Calculated properties

We ran rev-vdW-DF2 on HCOOH adsorbed on Ir(111) precovered with 1.9 hfac per nm² (1.61 nm² cell, hfac: hexafluoroacetylacetonate) (remark: this method missed its lab check on clean surfaces) and found that its adsorption energy (negative values indicate binding) is -0.75 eV. We ran optB88-vdW//rev-vdW-DF2 on MoCl5 adsorbed on Mo(321) precovered with 10.8 NH per nm² (1.11 nm² cell) (remark: the same calculation in rev-vdW-DF2 missed its lab check on clean surfaces; the layer rearranges into a higher form than its reference, and a lower one may exist) and found that its adsorption energy (negative values indicate binding) is -3.61 eV. When I atom adsorbed on the Co/Si-terminated (110) surface of CoSi2 is calculated with RPBE//rev-vdW-DF2 (remark: the same calculation in rev-vdW-DF2 missed its lab check), the adsorption energy (negative values indicate binding) is -2.05 eV and the E_f (vs. HI(g), H2(g)) is -1.01 eV. When SiH3N(C(CH3)(NCH(CH3)2))(CH(CH3)2)/Cu(111) is calculated with RPBE//rev-vdW-DF2 (remark: the same calculation in rev-vdW-DF2 missed its lab check; a lower, chelated state may have been missed), the adsorption energy (negative values indicate binding) is 1.30 eV and the formation energy w.r.t. CH4(g) + NH3(g) + SiH4(g) + H2(g) is 9.61 eV.